Calculated properties

PdAg7 (Fm-3m); optB86b-vdW; formation energy -0.03 eV per atom
Ca3La2 (No. 166); r2SCAN+SOC; formation energy 0.02 eV per atom
PtCu4 (No. 87); r2SCAN+SOC (remark: doubtful: it includes the strain energy of another functional's geometry); formation energy -0.10 eV per atom
Mg2Y2LuIn (No. 164); r2SCAN+D3(BJ)-ATM; formation energy -0.32 eV per atom
Al3BN4 (No. 215); rev-vdW-DF2; formation energy -1.33 eV per atom
SrYAl4 (F-43m); r2SCAN+SOC; formation energy -0.40 eV per atom
Ba2SrPd6Sn3 (C2/m); HSE; formation energy -0.84 eV per atom
Y2ZrC3 (I4/mmm); GGA-PBEsol; formation energy -0.29 eV per atom
AuBiTe2 (No. 166); PET-MAD-S 1.6 (machine-learned potential); formation energy -0.08 eV per atom
LaInSb2Te6 (No. 44); optB86b-vdW (remark: doubtful: it includes the strain energy of another functional's geometry); formation energy -0.37 eV per atom
InGa3Al2P6 (No. 25); r²SCAN; formation energy -0.56 eV per atom
Sc2HfIr2 (No. 164); PET-MAD-S 1.6 (machine-learned potential); formation energy -0.94 eV per atom
HfZr2MoN4 (P2/m); GGA-PBEsol; formation energy -1.53 eV per atom
RbAgZnS2 (No. 15); PBEsol+D3(BJ) (remark: doubtful: it includes the strain energy of another functional's geometry); formation energy -0.80 eV per atom
BaIn2Ga2 (I4/mmm); HSE; formation energy -0.46 eV per atom
HfAgNiAl (No. 186); SOGGA; formation energy -0.35 eV per atom
In2Al5Sb7 (No. 160); GGA-PBEsol; formation energy -0.09 eV per atom
La2RuAg (No. 11); r²SCAN; formation energy -0.31 eV per atom
Ta2W3V4 (No. 164); AM05; formation energy -0.03 eV per atom
WPt2S2Se4 (No. 156); DFT-LDA (remark: doubtful: it relaxed to a cell whose proportions differ from the given one's by over 8%); formation energy -0.39 eV per atom
AgPbTeF (P4/nmm); r²SCAN; formation energy -1.10 eV per atom
CdHg2ZnS4 (No. 8); GGA-PBEsol; formation energy -0.45 eV per atom
Ta2NbWCu2 (Cmmm); r²SCAN; formation energy 0.10 eV per atom
Ti2NbAl3 (No. 187); HSE (remark: doubtful: it includes the strain energy of another functional's geometry); formation energy -0.26 eV per atom